Compound & Symmetry & System & Theory & Remark & ¹⁷O Fermi contact term [MHz] & Anisotropic ¹⁷O hyperfine coupling constant b (A∥ = a + 2b) [MHz] \\
\hline
monoclinic zirconium oxide & P2$_{1}$/c & scandium substitutional on zirconium next to an oxygen monovacancy (Sc$_{\mathrm{Zr}}$–V$_{\mathrm{O}}$), charge 0, spin 1/2, on the O site with 3 Zr at a mean 2.09 Å, about C1 symmetry, nucleus: O with 4 Zr at 2.16 to 2.28 Å, 2.21 Å from the atom with the most spin & r2SCAN on HSE06 geometries & in a test radical the isotropic part was over 25% off the all-electron value & -5.99 & -1.35 \\